DFT results

formula	symmetry	case	method	remark	result
amorphous SiO$_{2}$ slab bearing 4.1 OH per square nanometer of surface	-	band of the bend of CH bonded to two C and Hf (the 6th highest in wavenumber of 6 such; 3 modes per cell) at the reacting site after the step O-H* + O-Hf(C5H5)(NMe2)2* → (O)2Hf(C5H5)(NMe2)* + HNMe2 (earlier: HfCp(NMe2)3 binds at O-H and loses NMe2 as HNMe2), 1.5 nm² cell	rev-vdW-DF2	not checked against measurements; one small patch, and a learned potential made the glass; the product may have lower forms	infrared intensity per cell for polarization perpendicular to the surface 85 km/mol
trisilylamine adsorbed on bare monoclinic HfO2(-111)	-	coverage 0.76 per nm², intact	r²SCAN+rVV10	not checked against measurements; at best metastable, as a reacted form is lower in r2SCAN+rVV10	electronic adsorption energy ΔE$_{ads}$, exothermic negative -1.86 eV
amorphous indium gallium zinc oxide with an atomic ratio of In:Ga:Zn = 4:2:3	-	Zn atom (bonded to 4 O; 3.29 Å from the defect) at an O vacancy holding one H (charge -1; as H on metal; the missing O was bonded to 1 In, 1 Ga and 1 Zn; nearest metals Ga at 1.4 Å, In at 1.8 Å, Zn at 2.2 Å, In at 3.2 Å and Zn at 3.3 Å)	r²SCAN	not checked against measurements; a learned potential made the glass; it may ionize in a larger cell; metals trap two of the electrons, and in HSE06 such forms are almost never as stable as charge +1; without the cell's charged background, about 0.2 eV higher per unit of positive charge; with the core hole its sign may differ	initial-state contribution to the Zn 1s binding energy shift from the average over Zn atoms in the defect-free film 0.12 eV; initial-state Zn 1s core-level shift (CLS) from the same atom's binding energy in the pristine structure -0.05 eV
PtSi	Pnma	off-center N_Pt	GGA-PBEsol	not checked against measurements; the crystal distorts easily, so it may depend on the cell	relative formation energy of N (most stable site = 0) under extreme Pt-rich conditions, at which a native defect forms at no energy cost 0.00 eV; relative formation energy of N (most stable site = 0) under extreme Si-rich conditions, at which a native defect forms at no energy cost 0.00 eV; relative formation energy of N (most stable site = 0) at chemical potentials midway between the two limits 0.00 eV
Si(111), with one H on each top Si atom	-	etch step (*Si)3SiH + HF(g) + H2O(g) → (*Si)2SiHF + *SiH + H2O(g) (HF breaking the Si-Si back bond, with H2O as the proton's relay), 1.15 nm² cell	HSE06-D3(BJ)//r²SCAN+rVV10	not checked against measurements	ΔE$_{co}$-ads of the two molecules prior to reaction (negative means binding) -0.63 eV; ΔE$_{rxn}$ (separated reactants → separated products) -0.13 eV; reaction energy from the separated reactants to the adsorbed products, before desorption -0.33 eV; energy to desorb the gaseous product 0.20 eV
In$_{2}$O$_{3}$ in the amorphous phase	-	O atom (bonded to 4 In; 3.54 Å from the defect) at interstitial H (charge +1; as a hydroxyl; nearest metals In at 2.4 Å, In at 2.4 Å, In at 2.8 Å, In at 2.9 Å and In at 3.3 Å)	r²SCAN	such values missed their lab check; a learned potential made the glass	NQCC C_Q for ¹⁷O -2.17 MHz; quadrupolar asymmetry parameter η$_{Q}$ 0.66
polar orthorhombic (Pca21) HfO2 with Ca on 3.12% of the cation sites and compensating vacancies on 1.56% of the O sites	-	(111) film at -1% biaxial strain, one quasi-random Hf31CaO63 cell, uniform polarization reversal with oxygen crossing the cation planes, through Pbcm	GGA-PBEsol	not checked against measurements	energy barrier for polarization reversal 160.0 meV per formula unit; ΔE between final and initial polarization states, E$_{final}$ − E$_{initial}$, with dopants kept on their original sites 0.2 meV per formula unit; c-axis spontaneous polarization, half the polarization change on switching 65.4 μC/cm2
LaAlO$_{3}$ glass	-	reaction La-O + NH3 → La-NH2 + H-O of one molecule with one La-O bond, at one 2.37 Å bond picked for a low product, with the attacked La bonded to 6 O, and the leaving O to 4 La at angles of 96°, 115° and 138° to the bond, before the molecule comes	r²SCAN+rVV10	a learned potential made the glass	net charge on the attacked La by Bader partitioning 2.11 e; AIM charge on the departing oxygen atom -1.38 e
Rh	Fm-3m	La on Rh's site at the intrinsic stacking fault on (111)	r²SCAN	this method missed its lab check	Δγ per 1% of sites (dilute random solution estimate) -22.4 mJ/m²
perovskite SrTiO$_{3}$ with 4 Sr replaced by La and 4 Ti by Ga in a supercell of 8 formula units	-	one quasi-random cell, stress-free, space group P1, pseudocubic axes a ≤ b ≤ c	PBEsol on r²SCAN+rVV10 geometries	not checked against measurements	average oxygen Born charge along a -2.77 e; ⟨Z*$_{bb}$⟩ of O -2.77 e; mean cc component of the Born effective charge tensor of O -2.83 e
amorphous InGaZnO$_{4}$ with 6.9 OH groups per square nanometer	-	reaction O-GaEt2* + H2O → O-GaEt(OH)* + C2H6 (co-reactant's ligand exchange; following O-H* + GaEt3 → O-GaEt2* + C2H6; the grafted Ga is bonded to two O of the surface), 1.16 nm² cell	transition-state theory on RPBE//r²SCAN+rVV10	r2SCAN+rVV10 missed its lab check on barriers; a lower path may exist; one patch of a glass that a learned potential made	log₁₀ of the rate of crossing the barrier from the gas, per free site, in s⁻¹, at p = 1 Torr and T = 100 °C -11.2; log₁₀ of the rate of crossing the barrier from the gas, per free site, in s⁻¹, at p = 1 Torr and T = 200 °C -8.5; log₁₀ of the rate of crossing the barrier from the gas, per free site, in s⁻¹, at p = 1 Torr and T = 300 °C -6.8; log₁₀ of the rate of crossing the barrier from the gas, per free site, in s⁻¹, at p = 1 Torr and T = 400 °C -5.5
monoclinic ordered In0.125Al0.875N	Cm, monoclinic	Bi-on-Al substitution, ordered compound, not a random alloy, Wyckoff site 2a, 4 × N at d_avg = 1.91 Å	HSE	-	zero-phonon line (ZPL) for electron capture at q = +1 2.31 eV; Franck–Condon relaxation energy on electron trapping by the +1 charge state 0.68 eV; mean energy of the phonons coupled to electron capture by a center of charge +1 78 meV; lower bound on the Huang–Rhys factor S for electron capture in charge state +1 8.7; classical electron capture barrier for charge state +1 0.98 eV; PL peak position for radiative electron capture by the +1 charge state 1.63 eV
In dangling bond (backed by two As and one O) with Si in place of the In near the interface of HfO2 on In-terminated InAs(001)	-	0.2 Å into the InAs from interface 1, the upper cation-terminated (001) face of InAs against HfO2	HSE	one site in one model; a hybrid's energy for a metal is a doubtful reference; not checked against measurements	passivation reaction energy (negative if exothermic) exchanging atoms with Si and tetragonal In (Fermi level at mid-gap of InAs) 0.02 eV
LiNbO3-type LiTaO$_{3}$	-	C$_{O}$ center	r²SCAN with HSE06 band edges	a further charge may be stable	maximum stable charge state 4 e; lowest stable charge state -2 e
bare (110)-oriented molybdenum surface	-	W atom (in F5W; bonded to 5 F, and to 2 Mo of the surface) of the adsorbed product of the step WF6 → WF5* + F*, coverage 0.89 per nm²	r²SCAN ΔSCF on r²SCAN+rVV10 geometries	its lab check passed, but had no case like this; its calibration, in a metal, may not carry over; the product may have lower forms; less sure for a transition metal in a compound	BE(W 4f7/2) relative to the Fermi edge with single-line experimental calibration 32.88 eV
amorphous indium gallium zinc oxide with an atomic ratio of In:Ga:Zn = 10:1:1	-	In atom (with a share of the trapped electrons; neighbours O at 2.16, 2.19, 2.22, 2.25 and 2.43 Å; nearest metal In at 3.01 Å; 2.09 Å from the defect) at an O vacancy (charge 0; the missing O was bonded to 3 In; nearest metals In at 1.4 Å, In at 2.1 Å, In at 2.2 Å, In at 3.2 Å and In at 3.6 Å)	HSE06 on r²SCAN geometries	such values missed their lab check, which had only other elements; a learned potential made the glass	¹¹⁵In nuclear quadrupole coupling constant (C_Q) 153 MHz; quadrupolar asymmetry parameter η$_{Q}$ 0.85
wurtzite GaN	P6$_{3}$mc	V$_{Ga}$–V$_{N}$ center, net spin 1 μB at charge +1 and 0 μB at charge 0	r²SCAN	such values missed their lab check	relaxation energy in charge state +1, from the equilibrium geometry of charge state 0 0.34 eV; Huang–Rhys factor S for relaxation in charge state +1 from the geometry of charge state 0 7.8; effective phonon energy ħΩ in charge state +1, along the +1/0 configuration coordinate 32 meV; relaxation energy in charge state 0, from the equilibrium geometry of charge state +1 0.51 eV; Huang–Rhys factor S for relaxation in charge state 0 from the geometry of charge state +1 11; effective phonon energy ħΩ in charge state 0, along the +1/0 configuration coordinate 37 meV
reaction 5 Ni(tmeda)Cl2(g) + 3 AlI3(g) → Ni5Al3(s) + 4 tmeda(g) + 2 C2H2(g) + 2 HCN(g) + 9/2 I2(g) + 10 HCl(g)	-	tmeda: tetramethylethylenediamine	rev-vdW-DF2	this method missed its lab check, putting depositions too far uphill	electronic contribution to the reaction energy 16.59 eV; reaction free energy ΔG(T = 200 °C, p$_{i}$ = 1 bar for each gas) 4.09 eV; reaction free energy ΔG(T = 300 °C, p$_{i}$ = 1 bar for each gas) 1.89 eV; reaction free energy ΔG(T = 400 °C, p$_{i}$ = 1 bar for each gas) -0.32 eV
(2×2)-O_fcc/Ir(111) at θ_O = 0.25	-	O atom (bonded to C; O-C 1.20 Å) of intact adsorbed CoCp(CO)2, coverage 0.98 per nm²	r²SCAN on r²SCAN+rVV10 geometries	partly dissociated, with a bond stretched by over 18%; at best metastable, as a reacted form is lower; a bond of the surface opens	O Bader charge (ground state) -1.15 e; Bader atomic charge q(O) in the core-hole final state, hole charge counted -0.73 e; Bader electrons gained by the adsorbate upon core-hole creation (overestimates the charge transfer) 0.76
1H-CaAlSi	P-6m2	r2SCAN structure	GGA-PBEsol	-	G/A (ballistic) across (0001) 0.318 ×10¹⁵ S/m²; G/A (ballistic) across (10$\bar{1}$0) 0.449 ×10¹⁵ S/m²; G/A (ballistic) across (11$\bar{2}$0) 0.446 ×10¹⁵ S/m²; G/A (ballistic) across (10$\bar{1}$1) 0.423 ×10¹⁵ S/m²
amorphous In-Ga-Zn oxide (In:Ga:Zn = 2:3:1)	-	Zn atom (neighbours O at 1.99, 2.04, 2.08, 2.10 and 2.11 Å; H at 1.85 Å; nearest metal Ga at 2.98 Å; 1.85 Å from the defect) at interstitial H (charge 0; as H on metal; nearest metals Zn at 1.9 Å, Zn at 1.9 Å, In at 2.8 Å, In at 3.0 Å and Ga at 3.2 Å)	HSE06 on r²SCAN geometries	a learned potential made the glass; the isotropic part lacks core polarization; this form is never the stable one in HSE06	contact hyperfine coupling to the Zn-67 nucleus -44.8 MHz; principal ⁶⁷Zn HFCC (smallest in magnitude) -27.7 MHz; intermediate-magnitude principal value of the ⁶⁷Zn hyperfine tensor -52.9 MHz; zinc-67 principal hyperfine parameter A of largest magnitude -53.8 MHz
adsorbed SiFN(CH$_{3}$)$_{2}$ on Si-terminated C54-TiSi$_{2}$(111)	-	-	rev-vdW-DF2	-	q$_{ads}$ (Bader) -0.36 e; ΔΦ (after minus before adsorption) at one adsorbate per 1.36 nm² -0.62 eV; maximum harmonic vibrational wavenumber of the adsorbate 3008 cm-1
amorphous Si3N4 with 4.3 NH2 and 4.3 NH per nm²	-	reaction NMe3 → C3H9N* (in which the surface's N-Si bond parts; NMe3 = trimethylamine), 1.16 nm² cell, gas at 10 Pa	transition-state theory on ωB97M-V//r²SCAN+rVV10	r2SCAN+rVV10 missed its lab check on sticking probabilities; its edge-sharing tetrahedra may be unusually reactive; one patch of a glass that a learned potential made; other bonds change too; the slab has a lower form	log10 k$_{r}$ (reverse reaction, k$_{r}$ in s⁻¹) at 250 °C 2.7
clean α-Al$_{2}$O$_{3}$(0001) slab	-	N atom (bonded to H and 2 C) of intact adsorbed pyrrole, coverage 0.73 per nm²	PBEsol ΔSCF on r²SCAN+rVV10 geometries	not checked against measurements	core-level N 1s binding-energy shift (relative to N bonded to H and 2 C in gaseous pyrrole) -0.35 eV
amorphous In-Ga-Zn oxide (In:Ga:Zn = 1:3:2)	-	O atom (bonded to 1 In, 2 Ga and 1 Zn; 2.52 Å from the defect) at an O vacancy holding one H (charge +1; as H on metal; the missing O was bonded to 1 In and 2 Ga; nearest metals Ga at 1.8 Å, In at 2.1 Å, Ga at 2.8 Å, Ga at 3.2 Å and Ga at 3.2 Å)	HSE06 on r²SCAN geometries	such values missed their lab check; a learned potential made the glass	NQCC C_Q for ¹⁷O 3.74 MHz
Si-doped InAs (F-43m, 2.8×10²⁰ cm⁻³, 1.56% of As sites substituted)	-	periodic array of neutral dopants, at the undoped r2SCAN+rVV10 lattice, no spin-orbit coupling	LAK on r²SCAN geometries	not checked against measurements	number of free holes per dopant atom 1
Ru(c-CH$_{2}$CHCHCHCHCH)(CO)$_{3}$* → Ru(CO)$_{3}$* + c-CH$_{2}$CHCHCHCHCH* on Ru(0001)	-	-	optB88-vdW//rev-vdW-DF2	the same calculation in rev-vdW-DF2 missed its lab check; the saddle is mainly another motion than the bond's breaking	transition-state energy relative to the adsorbed reactant 0.00 eV
hydroxylated m-ZrO$_{2}$($\bar{1}$11) at a bridging OH coverage of 4.5 nm⁻²	-	surface O atom (bonded to 3 Zr, and to Hf of the adsorbate; 0.9 Å below the adsorbate-free surface's top heavy atom) beside the adsorbed product of the step O-Hf(C5H5)(NMe2)2* + H2O → O-Hf(C5H5)(NMe2)(OH)* + HNMe2 (earlier: HfCp(NMe2)3 binds at O-H and loses NMe2 as HNMe2), coverage 0.75 per nm²	r²SCAN on r²SCAN+rVV10 geometries	the product may have lower forms	O Bader charge (ground state) -1.35 e; Bader atomic charge q(O) in the core-hole final state, hole charge counted -0.84 e
Si$_{2}$H$_{6}$/W(110)	-	-	rev-vdW-DF2	an adsorbate has partly split	minimum adsorbate–surface Si–W distance 2.49 angstrom; minimum adsorbate–surface H–W distance 1.82 angstrom; longest silicon-hydrogen bond length in the adsorbate 1.78 angstrom; intramolecular Si–Si bond length of the adsorbed species 2.92 angstrom
Ga$_{2}$O$_{3}$ in the amorphous phase	-	Ga atom (bonded to 5 O; 2.80 Å from the defect) at interstitial H (charge -1; as H on metal; nearest metals Ga at 1.6 Å, Ga at 2.1 Å, Ga at 2.8 Å, Ga at 2.8 Å and Ga at 3.5 Å)	r²SCAN	not checked against measurements; a learned potential made the glass; usually not the lowest form at this charge; without the cell's charged background, about 0.2 eV higher per unit of positive charge; with the core hole its sign may differ	initial-state contribution to the Ga 1s binding energy shift from the average over Ga atoms in the defect-free film 0.05 eV; initial-state Ga 1s core-level shift (CLS) from the same atom's binding energy in the pristine structure -0.24 eV
Al5W	P6322	interstitial Al	RPBE + defect scattering theory	not checked against measurements; only the initial slope, as a whole at.% may add far less; may not be converged with the cell's size; a host atom left its site as it relaxed; may depend on the cell's size; another form has nearly the same energy	orientationally averaged specific residual resistivity (dilute limit) 14.5 μΩ cm per at.%
bare W(110) versus amorphous SiO2 with 4.1 OH per nm²	-	initial uptake of HfCl4 after the inhibitor 1,2,4-triazole (100 Pa; a layer with a one-molecule gap in each cell wherever it stays), precursor at 10 Pa	transition-state theory on optB88-vdW//r²SCAN+rVV10 (no better than guessing on published processes)	r2SCAN+rVV10 missed its lab check on sticking probabilities; first steps on ideal surfaces, not a film's selectivity; one patch of a glass that a learned potential made; the slab has a lower form; this approach missed its lab check on selectivity; uptake on W(110) may be too high	log10 of the uptake rate ratio of W(110) to SiO$_{2}$ at 150 °C 0.0; log10 of the uptake rate ratio of W(110) to SiO$_{2}$ at 250 °C 0.0